Calculated properties

Ru3Ni (P-6m2), Cu substituting for Ni, 1 in 9 by r2SCAN+rVV10 => near-Fermi-level density of states (DOS, window half-width ≈ 0.4 eV) 0.939 states/eV per atom